Computed values

r2SCAN+rVV10 gives the reaction Al(CH3)2* → AlCH3* + CH3(g) (desorption of a radical) at a surface As atom on otherwise clean AlAs(110) (1.36 nm² cell) an initial-state length of the breaking Al–C bond of 1.95 Å.